Relaxed structures from a DFT study of In at the coincidence interface of Ir(111) with Ti-terminated TiN(111)

They can include metastable forms and reference structures, such as a clean host or a free molecule. Learned potentials proposed many of the starting structures, and made any amorphous part.

A slab (InIr95N39Ti52, net moment 8.3 μB), relaxed in r2SCAN with the first 42 atoms held:
187
Lattice="10.8748 0 0 -5.4374 9.4178 0 0 0 33.45" pbc="T T F"
N 9.21 0.513 12.511
N 1.273 1.18 12.511
N 4.221 1.892 12.548
N 7.12 2.71 12.548
N -0.82 3.412 12.482
N 2.065 4.091 12.491
N 4.962 4.812 12.548
N -2.931 5.579 12.491
N -0.003 6.277 12.458
N 2.887 7.002 12.482
N 5.82 7.72 12.511
N -2.076 8.417 12.482
N 0.857 9.162 12.491
Ti 2.953 0.66 13.664
Ti 5.983 1.402 13.664
Ti 8.821 2.228 13.664
Ti 0.802 2.857 13.676
Ti 3.657 3.531 13.664
Ti 6.663 4.481 13.664
Ti -1.256 5.127 13.667
Ti 1.619 5.767 13.667
Ti 4.529 6.525 13.664
Ti -3.367 7.29 13.676
Ti -0.372 7.937 13.667
Ti 2.556 8.684 13.676
Ti 5.435 9.417 13.651
Ir -0.034 1.551 15.805
Ir -1.351 3.859 15.848
Ir -0.003 6.277 15.814
Ir 2.764 6.319 15.848
Ir 4.106 8.614 15.805
Ir -4.081 8.667 15.805
Ir -1.423 8.653 15.848
Ir 8.103 1.493 15.865
Ir 2.675 1.649 15.865
Ir 1.406 3.979 15.853
Ir -2.698 6.206 15.853
Ir 5.525 6.271 15.865
Ir 1.283 8.647 15.853
Ir 5.364 1.596 15.988
Ir 6.804 3.847 15.988
Ir 4.135 3.97 15.988
Ti 2.924 0.725 6.504
Ti 5.852 1.449 6.509
Ti 8.778 2.172 6.503
Ti 0.834 2.896 6.503
Ti 3.762 3.62 6.509
Ti 6.687 4.344 6.509
Ti -1.259 5.067 6.503
Ti 1.672 5.795 6.503
Ti 4.598 6.518 6.504
Ti -3.351 7.243 6.502
Ti -0.424 7.969 6.503
Ti 2.506 8.693 6.502
Ti 5.434 9.417 6.5
N 4.599 0.241 7.615
N 7.526 0.969 7.615
N -0.419 1.69 7.61
N 2.51 2.411 7.615
N 5.434 3.138 7.619
N 8.36 3.863 7.615
N 0.416 4.585 7.611
N 3.343 5.31 7.615
N 6.267 6.034 7.615
N -1.678 6.76 7.61
N 1.252 7.486 7.611
N 4.178 8.21 7.61
N -3.768 8.931 7.61
Ti 9.199 0.485 8.817
Ti 1.255 1.204 8.818
Ti 4.185 1.93 8.829
Ti 7.106 2.66 8.83
Ti -0.842 3.381 8.82
Ti 2.087 4.098 8.819
Ti 5.013 4.824 8.829
Ti -2.935 5.556 8.818
Ti -0.003 6.277 8.812
Ti 2.925 6.998 8.82
Ti 5.85 7.725 8.817
Ti -2.091 8.452 8.82
Ti 0.839 9.177 8.818
N 2.929 0.716 10.066
N 5.856 1.452 10.076
N 8.784 2.179 10.066
N 0.84 2.892 10.06
N 3.763 3.615 10.076
N 6.683 4.346 10.076
N -1.259 5.07 10.055
N 1.67 5.793 10.055
N 4.59 6.518 10.066
N -3.356 7.239 10.06
N -0.421 7.968 10.055
N 2.506 8.7 10.06
N 5.434 9.416 10.063
Ti 4.613 0.233 11.319
Ti 7.543 0.978 11.312
Ti -0.409 1.695 11.296
Ti 2.509 2.392 11.312
Ti 8.36 3.878 11.319
Ti 0.423 4.585 11.31
Ti 3.329 5.301 11.319
Ti 6.251 6.044 11.312
Ti -1.68 6.753 11.309
Ti 1.249 7.491 11.31
Ti 4.168 8.217 11.297
Ti -3.768 8.919 11.296
Ti 5.434 3.138 11.352
Ir 1.344 0.803 18.113
Ir 9.502 0.763 18.113
Ir 0.006 3.152 18.119
Ir -1.342 5.479 18.135
Ir 1.357 5.517 18.148
Ir 6.834 5.472 18.149
Ir -2.714 7.832 18.118
Ir -0.025 7.836 18.136
Ir 2.699 7.847 18.118
Ir 5.457 7.848 18.114
Ir 4.033 0.783 18.153
Ir 6.757 0.759 18.15
Ir 5.435 3.137 18.192
Ir 8.175 3.103 18.154
Ir 2.712 3.183 18.151
Ir 4.093 5.53 18.156
Ir 8.152 0.003 20.34
Ir 9.523 2.338 20.342
Ir 1.36 2.351 20.34
Ir -1.372 7.056 20.341
Ir 4.082 7.079 20.342
Ir 6.795 7.06 20.34
Ir -2.737 9.412 20.343
Ir 5.435 9.416 20.331
Ir 6.796 2.344 20.369
Ir 4.07 2.353 20.361
Ir 0.003 4.701 20.355
Ir 2.728 4.722 20.363
Ir 5.446 4.712 20.361
Ir 8.163 4.692 20.35
Ir 1.354 7.077 20.354
Ir -0.022 9.416 20.351
Ir -0.004 1.565 22.575
Ir 2.716 1.565 22.578
Ir 5.437 1.567 22.584
Ir 8.155 1.567 22.583
Ir -1.351 3.924 22.558
Ir 1.357 3.919 22.57
Ir 4.067 3.929 22.566
Ir 6.797 3.92 22.583
Ir -2.722 6.275 22.569
Ir -0.004 6.278 22.564
Ir 2.719 6.282 22.571
Ir 5.437 6.279 22.577
Ir -4.083 8.632 22.576
Ir -1.363 8.632 22.569
Ir 1.359 8.624 22.558
Ir 4.077 8.636 22.575
Ir 1.357 0.782 24.78
Ir 4.093 0.792 24.791
Ir 6.795 0.8 24.799
Ir 9.498 0.793 24.795
Ir -0.007 3.142 24.769
Ir 2.723 3.144 24.768
Ir 5.451 3.13 24.799
Ir 8.142 3.128 24.798
Ir -1.358 5.481 24.765
Ir 1.357 5.494 24.781
Ir 4.075 5.486 24.77
Ir 6.797 5.471 24.79
Ir -2.719 7.843 24.776
Ir 0.005 7.848 24.766
Ir 5.436 7.848 24.781
Ir 2.707 7.852 24.769
Ir -0.013 4.699 26.943
Ir 2.73 4.701 26.943
Ir -1.359 7.058 26.947
Ir 1.359 7.077 26.942
Ir 2.72 -0.001 26.952
Ir -1.298 2.342 26.96
Ir 4.014 2.34 26.961
Ir 1.36 2.356 26.951
Ir -2.7 4.763 26.959
Ir 5.415 4.768 26.959
Ir 4.072 7.061 26.951
Ir 6.794 7.058 26.952
Ir -0.043 9.37 26.958
Ir 2.757 9.37 26.961
Ir 5.436 9.416 26.955
In 6.794 2.353 27.544

A slab (InIr96N39Ti52, net moment 8.3 μB), relaxed in r2SCAN with the first 42 atoms held:
188
Lattice="10.8748 0 0 -5.4374 9.4178 0 0 0 33.45" pbc="T T F"
N 9.21 0.513 12.511
N 1.273 1.18 12.511
N 4.221 1.892 12.548
N 7.12 2.71 12.548
N -0.82 3.412 12.482
N 2.065 4.091 12.491
N 4.962 4.812 12.548
N -2.931 5.579 12.491
N -0.003 6.277 12.458
N 2.887 7.002 12.482
N 5.82 7.72 12.511
N -2.076 8.417 12.482
N 0.857 9.162 12.491
Ti 2.953 0.66 13.664
Ti 5.983 1.402 13.664
Ti 8.821 2.228 13.664
Ti 0.802 2.857 13.676
Ti 3.657 3.531 13.664
Ti 6.663 4.481 13.664
Ti -1.256 5.127 13.667
Ti 1.619 5.767 13.667
Ti 4.529 6.525 13.664
Ti -3.367 7.29 13.676
Ti -0.372 7.937 13.667
Ti 2.556 8.684 13.676
Ti 5.435 9.417 13.651
Ir -0.034 1.551 15.805
Ir -1.351 3.859 15.848
Ir -0.003 6.277 15.814
Ir 2.764 6.319 15.848
Ir 4.106 8.614 15.805
Ir -4.081 8.667 15.805
Ir -1.423 8.653 15.848
Ir 8.103 1.493 15.865
Ir 2.675 1.649 15.865
Ir 1.406 3.979 15.853
Ir -2.698 6.206 15.853
Ir 5.525 6.271 15.865
Ir 1.283 8.647 15.853
Ir 5.364 1.596 15.988
Ir 6.804 3.847 15.988
Ir 4.135 3.97 15.988
Ti 2.924 0.724 6.503
Ti 5.852 1.449 6.509
Ti 8.778 2.172 6.503
Ti 0.834 2.896 6.502
Ti 3.762 3.62 6.509
Ti 6.687 4.344 6.509
Ti -1.259 5.067 6.503
Ti 1.672 5.795 6.503
Ti 4.598 6.518 6.503
Ti -3.351 7.243 6.502
Ti -0.424 7.969 6.503
Ti 2.506 8.693 6.502
Ti 5.434 9.417 6.5
N 4.599 0.241 7.615
N 7.526 0.969 7.615
N -0.419 1.69 7.61
N 2.51 2.411 7.615
N 5.434 3.138 7.619
N 8.36 3.863 7.615
N 0.416 4.585 7.61
N 3.343 5.31 7.615
N 6.267 6.034 7.615
N -1.678 6.76 7.61
N 1.252 7.486 7.61
N 4.178 8.21 7.61
N -3.768 8.931 7.61
Ti 9.199 0.485 8.817
Ti 1.255 1.204 8.817
Ti 4.185 1.93 8.829
Ti 7.106 2.66 8.829
Ti -0.842 3.381 8.82
Ti 2.087 4.098 8.818
Ti 5.013 4.824 8.829
Ti -2.935 5.556 8.818
Ti -0.003 6.277 8.812
Ti 2.925 6.998 8.82
Ti 5.85 7.725 8.817
Ti -2.091 8.452 8.82
Ti 0.839 9.177 8.818
N 2.929 0.716 10.066
N 5.856 1.452 10.076
N 8.784 2.179 10.066
N 0.84 2.892 10.06
N 3.763 3.615 10.076
N 6.683 4.346 10.075
N -1.259 5.07 10.054
N 1.67 5.793 10.054
N 4.589 6.518 10.066
N -3.356 7.239 10.06
N -0.421 7.968 10.054
N 2.506 8.7 10.06
N 5.434 9.416 10.063
Ti 4.613 0.233 11.319
Ti 7.543 0.977 11.312
Ti -0.409 1.695 11.296
Ti 2.509 2.392 11.312
Ti 8.36 3.878 11.319
Ti 0.423 4.586 11.309
Ti 3.33 5.301 11.318
Ti 6.251 6.044 11.312
Ti -1.68 6.753 11.309
Ti 1.249 7.492 11.309
Ti 4.168 8.217 11.297
Ti -3.768 8.919 11.297
Ti 5.434 3.138 11.352
Ir 1.343 0.803 18.113
Ir 9.501 0.763 18.114
Ir 0.006 3.152 18.118
Ir 2.713 3.183 18.15
Ir -1.343 5.479 18.135
Ir 1.356 5.517 18.134
Ir -2.715 7.832 18.118
Ir -0.026 7.836 18.135
Ir 2.698 7.848 18.118
Ir 5.456 7.848 18.114
Ir 4.032 0.782 18.154
Ir 6.755 0.759 18.151
Ir 5.433 3.137 18.196
Ir 8.175 3.102 18.158
Ir 4.093 5.53 18.155
Ir 6.832 5.472 18.154
Ir 8.151 -0.001 20.343
Ir -1.349 2.34 20.344
Ir 1.359 2.353 20.342
Ir 0.007 4.704 20.344
Ir -1.37 7.055 20.344
Ir 1.353 7.072 20.344
Ir 4.078 7.079 20.345
Ir 6.793 7.061 20.342
Ir -2.739 9.412 20.344
Ir 5.435 9.417 20.332
Ir 6.796 2.343 20.365
Ir 4.065 2.355 20.363
Ir -2.709 4.693 20.355
Ir 2.721 4.726 20.354
Ir 5.44 4.714 20.365
Ir -0.023 9.412 20.354
Ir -0.004 1.566 22.574
Ir 2.713 1.566 22.575
Ir 5.434 1.566 22.577
Ir 8.155 1.567 22.577
Ir -1.363 3.921 22.57
Ir 1.355 3.92 22.568
Ir 4.074 3.924 22.577
Ir 6.795 3.922 22.586
Ir -2.723 6.275 22.569
Ir -0.005 6.276 22.564
Ir 2.716 6.279 22.57
Ir 5.434 6.279 22.577
Ir -4.085 8.629 22.574
Ir -1.368 8.63 22.568
Ir 1.356 8.632 22.569
Ir 4.076 8.634 22.574
Ir 1.355 0.782 24.802
Ir 4.063 0.784 24.782
Ir 6.793 0.78 24.783
Ir 9.522 0.785 24.786
Ir 0 3.127 24.781
Ir 2.712 3.129 24.782
Ir 5.43 3.136 24.785
Ir 8.158 3.134 24.783
Ir -1.361 5.491 24.78
Ir 1.355 5.491 24.773
Ir 4.072 5.495 24.784
Ir 6.793 5.496 24.784
Ir -0.008 7.846 24.774
Ir 2.715 7.849 24.777
Ir -2.731 7.851 24.781
Ir 5.44 7.854 24.786
Ir -1.358 7.055 26.95
Ir 1.356 7.062 26.947
Ir 1.356 2.406 26.986
Ir 4.085 2.357 26.953
Ir 6.793 2.353 26.953
Ir 9.501 2.36 26.954
Ir -0.004 4.713 26.95
Ir 2.718 4.714 26.951
Ir 5.433 4.706 26.953
Ir 8.152 4.706 26.951
Ir 6.792 7.046 26.954
Ir 4.07 7.057 26.954
Ir -2.676 9.387 26.985
Ir 0.002 9.413 26.951
Ir 2.708 9.417 26.954
Ir 5.387 9.389 26.988
In 1.356 0.78 29.232

A slab (InIr95N39Ti52, net moment 8.3 μB), relaxed in r2SCAN with the first 42 atoms held:
187
Lattice="10.8748 0 0 -5.4374 9.4178 0 0 0 33.45" pbc="T T F"
N 9.21 0.513 12.511
N 1.273 1.18 12.511
N 4.221 1.892 12.548
N 7.12 2.71 12.548
N -0.82 3.412 12.482
N 2.065 4.091 12.491
N 4.962 4.812 12.548
N -2.931 5.579 12.491
N -0.003 6.277 12.458
N 2.887 7.002 12.482
N 5.82 7.72 12.511
N -2.076 8.417 12.482
N 0.857 9.162 12.491
Ti 2.953 0.66 13.664
Ti 5.983 1.402 13.664
Ti 8.821 2.228 13.664
Ti 0.802 2.857 13.676
Ti 3.657 3.531 13.664
Ti 6.663 4.481 13.664
Ti -1.256 5.127 13.667
Ti 1.619 5.767 13.667
Ti 4.529 6.525 13.664
Ti -3.367 7.29 13.676
Ti -0.372 7.937 13.667
Ti 2.556 8.684 13.676
Ti 5.435 9.417 13.651
Ir -0.034 1.551 15.805
Ir -1.351 3.859 15.848
Ir -0.003 6.277 15.814
Ir 2.764 6.319 15.848
Ir 4.106 8.614 15.805
Ir -4.081 8.667 15.805
Ir -1.423 8.653 15.848
Ir 8.103 1.493 15.865
Ir 2.675 1.649 15.865
Ir 1.406 3.979 15.853
Ir -2.698 6.206 15.853
Ir 5.525 6.271 15.865
Ir 1.283 8.647 15.853
Ir 5.364 1.596 15.988
Ir 6.804 3.847 15.988
Ir 4.135 3.97 15.988
Ti 2.924 0.724 6.503
Ti 5.852 1.449 6.509
Ti 8.779 2.172 6.503
Ti 0.834 2.896 6.502
Ti 3.762 3.62 6.509
Ti 6.687 4.345 6.509
Ti -1.259 5.067 6.503
Ti 1.672 5.795 6.503
Ti 4.598 6.518 6.503
Ti -3.351 7.243 6.502
Ti -0.423 7.97 6.503
Ti 2.506 8.693 6.502
Ti 5.434 9.417 6.5
N 4.599 0.241 7.615
N 7.526 0.969 7.615
N -0.419 1.69 7.61
N 2.51 2.411 7.615
N 5.434 3.138 7.619
N 8.36 3.863 7.615
N 0.416 4.585 7.61
N 3.344 5.309 7.615
N 6.267 6.034 7.615
N -1.678 6.76 7.61
N 1.252 7.486 7.61
N 4.178 8.21 7.61
N -3.768 8.931 7.61
Ti 9.199 0.485 8.817
Ti 1.255 1.204 8.817
Ti 4.185 1.93 8.829
Ti 7.106 2.66 8.829
Ti -0.842 3.381 8.82
Ti 2.087 4.098 8.818
Ti 5.013 4.824 8.829
Ti -2.935 5.556 8.818
Ti -0.003 6.277 8.812
Ti 2.925 6.998 8.82
Ti 5.85 7.725 8.817
Ti -2.091 8.452 8.82
Ti 0.839 9.177 8.818
N 2.93 0.716 10.066
N 5.856 1.452 10.076
N 8.784 2.179 10.066
N 0.841 2.892 10.06
N 3.763 3.615 10.076
N 6.683 4.346 10.075
N -1.259 5.07 10.054
N 1.67 5.793 10.055
N 4.59 6.518 10.066
N -3.356 7.239 10.06
N -0.421 7.968 10.055
N 2.507 8.7 10.06
N 5.434 9.416 10.063
Ti 4.613 0.233 11.319
Ti 7.543 0.977 11.312
Ti -0.409 1.695 11.297
Ti 2.509 2.392 11.312
Ti 8.361 3.879 11.319
Ti 0.423 4.585 11.309
Ti 3.329 5.302 11.319
Ti 6.251 6.044 11.312
Ti -1.681 6.753 11.31
Ti 1.249 7.492 11.309
Ti 4.168 8.217 11.297
Ti -3.768 8.919 11.296
Ti 5.434 3.137 11.352
Ir 1.346 0.805 18.116
Ir 9.502 0.769 18.12
Ir 0.007 3.153 18.115
Ir -1.342 5.479 18.139
Ir 1.357 5.517 18.132
Ir 6.833 5.472 18.148
Ir -2.713 7.834 18.115
Ir -0.026 7.839 18.132
Ir 2.695 7.846 18.122
Ir 5.461 7.845 18.118
Ir 4.033 0.783 18.156
Ir 6.753 0.762 18.152
Ir 5.434 3.139 18.194
Ir 8.175 3.103 18.152
Ir 2.713 3.184 18.151
Ir 4.094 5.527 18.157
Ir 8.152 0.001 20.343
Ir 9.526 2.332 20.334
Ir 1.36 2.354 20.344
Ir 0.007 4.705 20.346
Ir -1.369 7.055 20.345
Ir 1.363 7.079 20.334
Ir 4.08 7.081 20.345
Ir 6.786 7.067 20.332
Ir -2.737 9.413 20.346
Ir 5.434 9.416 20.334
Ir 6.795 2.345 20.365
Ir 4.067 2.358 20.365
Ir -2.709 4.693 20.355
Ir 2.724 4.725 20.355
Ir 5.442 4.714 20.365
Ir -0.022 9.415 20.355
Ir -1.358 3.889 22.541
Ir -2.748 6.293 22.541
Ir 0.025 6.294 22.532
Ir 0.001 1.564 22.579
Ir 2.712 1.566 22.58
Ir 5.434 1.566 22.58
Ir 8.156 1.564 22.58
Ir 1.347 3.927 22.579
Ir 4.074 3.925 22.58
Ir 6.806 3.929 22.586
Ir 2.72 6.28 22.573
Ir 5.432 6.282 22.58
Ir -4.084 8.636 22.579
Ir -1.365 8.621 22.579
Ir 1.358 8.635 22.573
Ir 4.078 8.634 22.578
Ir 1.359 0.784 24.792
Ir 4.075 0.786 24.789
Ir 6.792 0.784 24.786
Ir 9.515 0.776 24.79
Ir 0.021 3.098 24.803
Ir 2.719 3.137 24.789
Ir 5.433 3.137 24.79
Ir 8.134 3.094 24.802
In -1.36 5.491 24.79
Ir 1.404 5.498 24.798
Ir 4.076 5.493 24.788
Ir 6.75 5.495 24.802
Ir -2.745 7.884 24.802
Ir 0.022 7.886 24.799
Ir 2.722 7.853 24.787
Ir 5.43 7.852 24.789
Ir 2.712 0.003 26.971
Ir 5.438 0.005 26.968
Ir 8.155 0 26.962
Ir 1.363 2.347 26.972
Ir 6.793 2.347 26.971
Ir -1.361 2.365 26.966
Ir 4.076 2.353 26.967
Ir 0.022 4.694 27.001
Ir 2.724 4.71 26.967
Ir 5.429 4.71 26.971
Ir 8.131 4.694 27.001
Ir -4.072 7.055 26.966
Ir -1.361 7.087 27.001
Ir 1.347 7.058 26.962
Ir 4.076 7.065 26.962
Ir 5.434 9.416 26.965

A slab (InIr96N39Ti52, net moment 7.3 μB), relaxed in r2SCAN with the first 42 atoms held:
188
Lattice="10.8748 0 0 -5.4374 9.4178 0 0 0 33.45" pbc="T T F"
N 9.21 0.513 12.511
N 1.273 1.18 12.511
N 4.221 1.892 12.548
N 7.12 2.71 12.548
N -0.82 3.412 12.482
N 2.065 4.091 12.491
N 4.962 4.812 12.548
N -2.931 5.579 12.491
N -0.003 6.277 12.458
N 2.887 7.002 12.482
N 5.82 7.72 12.511
N -2.076 8.417 12.482
N 0.857 9.162 12.491
Ti 2.953 0.66 13.664
Ti 5.983 1.402 13.664
Ti 8.821 2.228 13.664
Ti 0.802 2.857 13.676
Ti 3.657 3.531 13.664
Ti 6.663 4.481 13.664
Ti -1.256 5.127 13.667
Ti 1.619 5.767 13.667
Ti 4.529 6.525 13.664
Ti -3.367 7.29 13.676
Ti -0.372 7.937 13.667
Ti 2.556 8.684 13.676
Ti 5.435 9.417 13.651
Ir -0.034 1.551 15.805
Ir -1.351 3.859 15.848
Ir -0.003 6.277 15.814
Ir 2.764 6.319 15.848
Ir 4.106 8.614 15.805
Ir -4.081 8.667 15.805
Ir -1.423 8.653 15.848
Ir 8.103 1.493 15.865
Ir 2.675 1.649 15.865
Ir 1.406 3.979 15.853
Ir -2.698 6.206 15.853
Ir 5.525 6.271 15.865
Ir 1.283 8.647 15.853
Ir 5.364 1.596 15.988
Ir 6.804 3.847 15.988
Ir 4.135 3.97 15.988
In 5.848 7.721 4.232
Ti 2.905 0.707 6.493
Ti 5.853 1.45 6.496
Ti 8.778 2.169 6.497
Ti 0.831 2.89 6.498
Ti 3.764 3.623 6.502
Ti 6.681 4.368 6.498
Ti -1.262 5.072 6.499
Ti 1.678 5.795 6.499
Ti 4.601 6.518 6.52
Ti -3.353 7.246 6.519
Ti -0.426 7.97 6.496
Ti 2.531 8.686 6.492
Ti 5.434 9.414 6.516
N 4.597 0.244 7.604
N 7.525 0.965 7.604
N -0.423 1.696 7.612
N 2.513 2.408 7.605
N 5.438 3.138 7.608
N 8.356 3.862 7.605
N 0.417 4.585 7.604
N 3.339 5.303 7.618
N 6.268 6.033 7.631
N -1.671 6.76 7.612
N 1.254 7.491 7.601
N 4.177 8.21 7.627
N -3.768 8.932 7.627
Ti 9.197 0.491 8.821
Ti 1.253 1.209 8.822
Ti 4.184 1.927 8.821
Ti 7.104 2.661 8.821
Ti -0.844 3.379 8.817
Ti 2.089 4.098 8.815
Ti 5.01 4.819 8.833
Ti -2.93 5.556 8.822
Ti -0.004 6.278 8.809
Ti 2.922 6.994 8.824
Ti 5.849 7.725 8.832
Ti -2.085 8.452 8.822
Ti 0.841 9.178 8.81
N 10.87 0.002 10.068
N 2.93 0.716 10.063
N 5.856 1.452 10.07
N 8.781 2.182 10.065
N 0.84 2.893 10.059
N 3.762 3.612 10.074
N 6.683 4.346 10.073
N -1.258 5.07 10.054
N 1.669 5.792 10.054
N 4.587 6.515 10.07
N -3.352 7.238 10.064
N -0.418 7.969 10.053
N 2.506 8.7 10.057
Ti 4.613 0.234 11.317
Ti 7.542 0.977 11.31
Ti -0.409 1.695 11.297
Ti 2.511 2.391 11.311
Ti 8.36 3.877 11.317
Ti 0.423 4.585 11.307
Ti 3.33 5.302 11.319
Ti 6.25 6.042 11.313
Ti -1.681 6.754 11.31
Ti 1.248 7.493 11.307
Ti 4.167 8.218 11.298
Ti -3.766 8.919 11.297
Ti 5.435 3.137 11.35
Ir 1.344 0.803 18.115
Ir 9.502 0.763 18.116
Ir 0.006 3.152 18.119
Ir -1.343 5.479 18.135
Ir 1.357 5.517 18.135
Ir -2.714 7.833 18.119
Ir -0.025 7.837 18.136
Ir 2.699 7.848 18.119
Ir 5.457 7.848 18.115
Ir 4.033 0.782 18.156
Ir 6.756 0.759 18.152
Ir 5.434 3.138 18.193
Ir 8.176 3.103 18.156
Ir 2.713 3.183 18.151
Ir 4.094 5.53 18.155
Ir 6.833 5.472 18.151
Ir 8.152 0 20.343
Ir -1.349 2.341 20.345
Ir 1.36 2.354 20.343
Ir 0.008 4.705 20.344
Ir -1.369 7.055 20.345
Ir 1.355 7.072 20.345
Ir 4.08 7.079 20.345
Ir 6.795 7.06 20.343
Ir -2.737 9.412 20.345
Ir 5.435 9.416 20.334
Ir 6.797 2.344 20.364
Ir 4.068 2.356 20.364
Ir -2.708 4.693 20.354
Ir 2.724 4.726 20.354
Ir 5.443 4.714 20.364
Ir -0.021 9.413 20.354
Ir -0.001 1.566 22.577
Ir 2.713 1.566 22.578
Ir 5.435 1.566 22.578
Ir 8.159 1.566 22.578
Ir -1.359 3.921 22.571
Ir 1.357 3.922 22.57
Ir 4.074 3.925 22.578
Ir 6.797 3.923 22.578
Ir -2.721 6.278 22.57
Ir -0.002 6.277 22.564
Ir 2.717 6.281 22.571
Ir 5.435 6.282 22.578
Ir -4.083 8.632 22.577
Ir -1.365 8.631 22.571
Ir 1.358 8.632 22.57
Ir 4.078 8.634 22.577
Ir 1.357 0.783 24.786
Ir 4.075 0.782 24.783
Ir 6.795 0.783 24.783
Ir 9.515 0.783 24.787
Ir 0 3.138 24.782
Ir 2.717 3.139 24.782
Ir 5.436 3.138 24.784
Ir 8.157 3.137 24.783
Ir -1.359 5.491 24.78
Ir 1.357 5.495 24.779
Ir 4.076 5.495 24.783
Ir 6.796 5.493 24.782
Ir -2.721 7.845 24.782
Ir -0.004 7.846 24.779
Ir 2.716 7.849 24.783
Ir 5.435 7.848 24.787
Ir 8.154 0.001 26.956
Ir -1.359 2.353 26.956
Ir 1.361 2.353 26.956
Ir 4.077 2.353 26.954
Ir 6.796 2.353 26.954
Ir 0.001 4.707 26.952
Ir 2.719 4.708 26.953
Ir 5.436 4.707 26.954
Ir 8.156 4.706 26.953
Ir -1.361 7.06 26.952
Ir 1.358 7.063 26.952
Ir 4.076 7.063 26.956
Ir 6.795 7.06 26.956
Ir -2.72 9.415 26.956
Ir -0.002 9.417 26.953
Ir 5.436 9.417 26.958
